Calculated properties

When Zn3CdMg3O7 in R3m (+1.2% equibiaxial strain in (0001)) is calculated with r²SCAN, the cell volume per atom is 12.6 Å^3/atom.
When GaAlPt2Rh in Cmmm is calculated with MACE-MPA-0 (machine-learned potential), the cell volume per atom is 14.9 Å^3/atom.